{"formula": "wurtzite gallium nitride", "sg": "P6_3mc, hexagonal", "case": "Mn_Ga–Sn_Ga complex, charge 0, spin 5/2, about C1 symmetry, nucleus: Mn with 4 N at 2.05 to 2.09 Å, part of the defect and with the most spin", "xc": "HSE06 hybrid DFT", "remark": "not checked against measurements", "quadrupole coupling eQVzz/h of ⁵⁵Mn [MHz]": 16.1, "field-gradient asymmetry η": 0.44}